Formula; Space group; System; Functional; Remark; Result
ScFeP; Pnma; double counting: fixed, kelvin: 600; r2SCAN+DMFT at 600 K with a fixed double counting, paramagnetic; -; gap in the paramagnetic DMFT spectral function 0.0 eV
Zr₆SiBr₁₂(4-3-11) surface; R-3; -; r2SCAN+rVV10; perhaps lowered by a distortion; specific surface energy 0.33 J/m²
Ca₃Ge₂S₂; R-3m; -; r2SCAN; -; "ρ_calc 3.40 g/cm^3; energy relative to the most stable decomposition products 16 meV/atom; cohesive energy Ec 4.48 eV per atom"
Fe₂CrO₄; P4₁22; -; r2SCAN+U; -; ΔEf -1.90 eV per atom